Simulation summary

r2SCAN run on Ca2Cu2Ga (Immm) finished: formation energy from the elements = -0.30 eV per atom
rev-vdW-DF2 run on PmO(NO3) (#59) finished: formation energy from the elements = -1.75 eV per atom
r2SCAN+rVV10 run on Mn(OH)Cl (#186) finished: formation energy from the elements = -1.56 eV per atom
r2SCAN run on Sr2RuTcO6 (#14) finished: formation energy from the elements = -2.23 eV per atom
r2SCAN run on Rb2PdCr9S16 (#1) finished: formation energy from the elements = -1.07 eV per atom
PBE run on CeIr5 (#191) finished: formation energy from the elements = -0.34 eV per atom
r2SCAN+rVV10 run on GeC3F (#164) finished: formation energy from the elements = -0.55 eV per atom
HSEsol run on Cs2NaLaBr6 (I4/m) finished: formation energy from the elements = -2.04 eV per atom